manganese cobalt silicide (Mn$_2$Co$_2$Si) (space group R$\bar{3}$m); r2SCAN; net spin moment: 0.00 μ_B/atom
lanthanum iridium chloride (LaIrCl) (space group P4/nmm); r2SCAN+rVV10; net spin moment: 0.00 μ_B/atom
CaB$_2$TeO$_6$ (space group P1); r2SCAN; net spin moment: 0.00 μ_B/atom
cubic perovskite barium iridium trioxide; r2SCAN; net spin moment: 0.00 μ_B/atom; vs experiment: BaIrO3 (9R, C2/m): saturation moment per atom = 0.006 μB (single crystal, weak ferromagnetism, approximate, below Tc)
Zn$_2$SeS (space group P$\bar{4}$2c); r2SCAN+rVV10; net spin moment: 0.00 μ_B/atom
NiSb$_2$Te$_5$ (space group R$\bar{3}$m); r2SCAN+rVV10; net spin moment: 0.00 μ_B/atom
Cr2SnO5 (space group R-3m); r2SCAN+U+rVV10; net spin moment: 0.00 μ_B/atom
intermetallic Mg$_3$MnNi$_4$ (space group Im$\bar{3}$m); r2SCAN; net spin moment: 0.68 μ_B/atom